Calculated properties

| Compound | Space group | System | Theory | Remark | Volume [Å³/atom] |
|---|---|---|---|---|---|
| LiO8 | Cm | at 6 GPa | DFT-r2SCAN | - | 9.1 |
| OsTiTe | No. 216 | - | WC | - | 19.4 |
| Al6As5Sb | No. 115 | at 2 GPa | GFN1-xTB (tight binding) | - | 21.7 |
| rubidium hexabromotitanate(IV) | No. 87 | - | DFT (LDA) | - | 28.9 |
| Cu4AgNb | No. 216 | - | PET-OMAD-S (machine-learned potential) | - | 13.1 |
| TiNbHf2N2 | No. 38 | - | r2SCAN+D3(BJ) | - | 14.0 |
| ZnCr2 | No. 139 | - | mBEEF | not the ground state; doubtful | 12.1 |
| Zn3AgLa2 | No. 187 | - | DFT-HSE06 | - | 23.8 |